Task: estimate the r2SCAN meta-GGA result for Sc6Lu2InS3 (space group C2/m).
Answer: DOS near EF (about ±0.4 eV) 0.952 states/eV per atom

Task: estimate the HSE06 hybrid DFT result for In5N2PSbAs (space group Cm).
Answer: DOS near EF (about ±0.4 eV) 0.054 states/eV per atom and energy of mixing ΔE_mix (reference states: In5N2PAs2 and In5N2PSb2, both in space group Cm) 0.271 meV atom⁻¹

Task: estimate the r2SCAN meta-GGA result for Mn3FeCo2Ni2 (space group C222) (remark: doubtful: it relaxed to a cell whose proportions differ from the given one's by over 8%).
Answer: DOS near EF (about ±0.4 eV) 0.615 states/eV per atom, spin polarization near EF -37.50 %, frequency of the highest optical mode at Γ in the computed cell 306.4 cm^-1, maximum local spin moment 3.614 μ_B and energy of mixing ΔE_mix (reference states: Mn2CoNi and Fe2CoNi, both in space group I-4m2) -22.50 meV atom⁻¹

Task: estimate the optB86b-vdW result for CdFeSn (space group P4/nmm).
Answer: DOS near EF (about ±0.4 eV) 0.969 states/eV per atom and maximum local spin moment 2.227 μ_B

Task: estimate the MS-B86bl result for Hf2Al (space group I4/mcm).
Answer: DOS near EF (about ±0.4 eV) 1.061 states/eV per atom

Task: estimate the DFT (PBEsol) result for Cd6SeTe3S2 (space group C2).
Answer: DOS near EF (about ±0.4 eV) 0.214 states/eV per atom

Q: What does r2SCAN meta-GGA give for Cd3HgBi4As4 (space group P3m1)?
A: The DOS near EF (about ±0.4 eV) is 0.354 states/eV per atom, the frequency of the highest optical mode at Γ in the computed cell is 155.8 cm^-1 and the energy of mixing ΔE_mix (reference states: HgBiAs and CdBiAs, both in space group P3m1) is 4.314 meV atom⁻¹.

Task: estimate the r2SCAN meta-GGA result for MgMoSe4 (space group C2/c) (-3% equibiaxial strain in (010)).
Answer: DOS near EF (about ±0.4 eV) 0.394 states/eV per atom

Task: estimate the r2SCAN meta-GGA result for Cs2PbClI4Br (space group I4mm).
Answer: DOS near EF (about ±0.4 eV) 0.324 states/eV per atom and frequency of the highest optical mode at Γ in the computed cell 212.1 cm^-1

Q: What does r2SCAN meta-GGA give for YRuGeSi2 (space group Fmm2)?
A: The DOS near EF (about ±0.4 eV) is 0.341 states/eV per atom and the frequency of the highest optical mode at Γ in the computed cell is 458.2 cm^-1.

Q: What does SOGGA give for NiPtTe10 (space group C2/m)?
A: The DOS near EF (about ±0.4 eV) is 0.446 states/eV per atom and the energy of mixing ΔE_mix (reference states: PtTe5 and NiTe5, both in space group P2/m) is 2.807 meV atom⁻¹.

Q: What does HSE06 hybrid DFT give for LaCo2Sb2 (space group Fmmm) (remark: doubtful: it relaxed to a cell whose proportions differ from the given one's by over 8%)?
A: The DOS near EF (about ±0.4 eV) is 0.339 states/eV per atom, the spin polarization near EF is -1.38 % and the maximum local spin moment is 1.938 μ_B.

Task: estimate the r2SCAN meta-GGA result for La2PtCu3 (space group Pmm2).
Answer: DOS near EF (about ±0.4 eV) 0.610 states/eV per atom

Q: What does HSE06 hybrid DFT give for MnIrPtAu (space group Pmmm)?
A: The DOS near EF (about ±0.4 eV) is 0.589 states/eV per atom and the maximum local spin moment is 4.386 μ_B.

Q: What does vdW-DF3-opt1 give for CrGa4 (space group Im-3m) (remark: doubtful)?
A: The DOS near EF (about ±0.4 eV) is 0.207 states/eV per atom.

Task: estimate the HISS result for Y6Ge3Se2S (space group C2/m).
Answer: DOS near EF (about ±0.4 eV) 0.125 states/eV per atom and energy of mixing ΔE_mix (reference states: Y2GeSe and Y2GeS, both in space group R-3m) 3.574 meV atom⁻¹